Simulation summary

At the PET-OMAD-S (machine-learned potential) level, YGaH6 (space group R-3m) (-1% biaxial strain in the (0001) plane) shows an energy relative to the unstrained cell of 0.838 meV/atom and a mean in-plane stress, positive in tension of -1.736 GPa.
At the AM05 level, CsRbNaAlH₆ (space group F4̄3m, #216) ((001) in-plane biaxial strain of -1%) shows a computed smallest direct gap of 2.497 eV.
According to r2SCAN0, Na₂La₂Se₃S (space group Cm, #8) (remark: doubtful: it includes the strain energy of another functional's geometry) has an energy of mixing from NaLaSe2 and NaLaS2 in the R-3m structure of 3.547 meV/atom.
According to PET-OMat-S (machine-learned potential), CdHg2ZnTe4 (space group P-4m2) (-1% biaxial strain in the (110) plane) has a lowest optical phonon at the zone centre (negative if imaginary) of 23.60 cm⁻¹.
According to DFT-r2SCAN, Ag6Au2TeSe3 (space group R3) has a density of 8.414 g/cm³, a mean distance to the nearest neighbour of 2.643 Å, a lattice constant a of 7.473 Å, a lattice constant c of 17.21 Å, a mean distance from Se to its 7 nearest neighbours of 2.791 Å and a mean distance from Te to its 7 nearest neighbours of 2.866 Å.
At the DFT-r2SCAN level, ZrNbAs (space group I4/mmm, #139) ((001) in-plane biaxial strain of -1.6%) shows a density of states within about 0.2 eV of the Fermi level of 0.506 states/eV per atom and a mean in-plane stress, positive in tension of -4.649 GPa.
At the PBEsol+DMFT level, LaPdMnGe₂ (space group I4̄m2, #119) ((110) in-plane biaxial strain of +2%) shows a largest lasting moment of a d shell in the paramagnet of 3.577 μB and a largest instantaneous moment of a d shell of 3.719 μB.
At the r2SCAN0 level, Cd₄Zn₃S₆Se (space group R3m, #160) shows a computed band gap of 2.7 eV.
According to DFT (LDA), Ga₂TeSe (space group R3m, #160) (remark: doubtful: the gap is so narrow that the bands may be inverted) has a hole mass (harmonic mean over directions) of 0.108 m_e.
According to DFT-r2SCAN, ZnZr2Sn (space group I4/mmm) has a resistivity from phonons at 300 K (in the basal plane) of 18.75 μΩ cm, a resistivity from phonons at 300 K (along c) of 50.25 μΩ cm, an electron-phonon coupling constant λ of 0.447 and an electrons' mean free path at 300 K of 6.304 nm.
According to DFT-PBEsol, InGaSTe (space group Pm, #6) ((001) in-plane biaxial strain of +1%) has a volume of 26 Å³/atom.
At the DFT-HSE06 level, NaTlS (space group P3m1, #156) shows a formation energy of -0.7 eV/atom.